| crystal | system | functional | remark | energy of the initial state relative to the neutral passivated site alone and H2O in the gas [eV] | energy of the transition state relative to the neutral passivated site alone and H2O in the gas [eV] | energy of the final state relative to the neutral passivated site alone and H2O in the gas [eV] |
|---|---|---|---|---|---|---|
| near-interface Si dangling bond with three O back-bonds at SiO₂/Si(001) | 3.1 Å into the amorphous SiO2 from interface 1, total charge 0, reaction: Si-F + H2O → Si-OH + HF | RPBE | one path at one site in one model; not checked against measurements | 0.22 | 1.80 | 0.60 |